According to r2SCAN+rVV10, tetragonal Tl₂InAlTe₄ (thallium indium aluminum telluride) (I-42m) has a reaction energy for loss of solid Te of 0.92 eV per Te atom and a mass of tellurium liberated in step 1 relative to initial sample mass of 17.9 %.
At the r2SCAN+rVV10 level, rucklidgeite (PbBi₂Te₄) shows a reaction energy for loss of solid Te of 0.44 eV per Te atom and a mass of tellurium liberated in step 1 relative to initial sample mass of 16.9 %.